## AcScF₆ in R-3, no. 148, hole self-trapping
r2SCAN results
trapping energy: 2.25 eV
level above valence band: 5.03 eV
distortion energy: 2.78 eV
hopping barrier: 0.49 eV

## MgSn2O5 in Cmcm, self-trapped hole
r2SCAN results
trapping energy: 0.78 eV
level above valence band: 2.09 eV
distortion energy: 1.31 eV

## ordered ZnGeAs₀.₅P₁.₅ in C2, no. 5, self-trapped electron polaron
r2SCAN results
remark: no self-trapped carrier was found
trapping energy: 0.00 eV

## ordered Ga₀.₂₅Al₀.₇₅N in Cm, no. 8, self-trapped electron polaron
r2SCAN results
remark: no self-trapped carrier was found
trapping energy: 0.00 eV

## La₃YO₆ in R-3, no. 148, hole self-trapping
r2SCAN results
trapping energy: 0.47 eV
level above valence band: 1.17 eV
distortion energy: 0.70 eV

## Be2GeSiP4 in I-4, self-trapped hole
r2SCAN results
remark: no self-trapped carrier was found
trapping energy: 0.00 eV

## Nb₂PS₁₀ in P2₁2₁2, no. 18, self-trapped electron polaron
r²SCAN+rVV10 results
trapping energy: 0.27 eV
level below conduction band: 1.30 eV
distortion energy: 1.03 eV
hopping barrier: 0.27 eV

## Ba₃SrSb₂O₉ in P-1, no. 2, self-trapped electron polaron
r2SCAN results
trapping energy: 0.75 eV
level below conduction band: 2.74 eV
distortion energy: 1.99 eV

## Sm(SeO₃)Cl in Pnma, no. 62, hole self-trapping
r2SCAN results
trapping energy: 0.77 eV
level above valence band: 1.90 eV
distortion energy: 1.13 eV

## ordered AgIn₀.₅Al₀.₅Se₂ in I-4, no. 82, hole self-trapping
r²SCAN+rVV10 results
remark: no self-trapped carrier was found
trapping energy: 0.00 eV

## Cu2CdGeTe2S2 in C2, self-trapped hole
r2SCAN results
remark: no self-trapped carrier was found
trapping energy: 0.00 eV

## CuPt-ordered Ga₀.₅Al₀.₅As, hole self-trapping
r2SCAN results
remark: no self-trapped carrier was found
trapping energy: 0.00 eV

## Cs2CdSn3Se8 in P212121, self-trapped electron
r²SCAN+rVV10 results
remark: no self-trapped carrier was found
trapping energy: 0.00 eV

## RbNdMo2O8 in Pbcn, self-trapped electron
r2SCAN results
trapping energy: 0.72 eV
level below conduction band: 1.76 eV
distortion energy: 1.04 eV
hopping barrier: 0.31 eV

## NbO₂ in P2₁/c, no. 14, self-trapped electron polaron
r2SCAN results
remark: no self-trapped carrier was found
trapping energy: 0.00 eV

## Sr₂LaGaO₅ in Fmmm, no. 69, hole self-trapping
r2SCAN results
trapping energy: 0.60 eV
level above valence band: 1.81 eV
distortion energy: 1.18 eV
hopping barrier: 0.17 eV